Calculated properties

formula	symmetry	method	modulus of rigidity (G) [GPa]	modulus of elasticity [GPa]
chalcopyrite CuBSe2	I-42d	r²SCAN+rVV10	55	139
AgBi5Nb4O18	Cm	r²SCAN+rVV10	52	128
Hf4SnC3	P63/mmc	r²SCAN+rVV10	136	328
HfZrGe4	Amm2	PBEsol	78	193